Simulation summary

Formula; Space group; System; Functional; Substitution energy [eV]
YAu2Si2; I4/mmm; In substituting for Si, 1 in 10; PET-MAD-S 1.6 (machine-learned potential); 0.55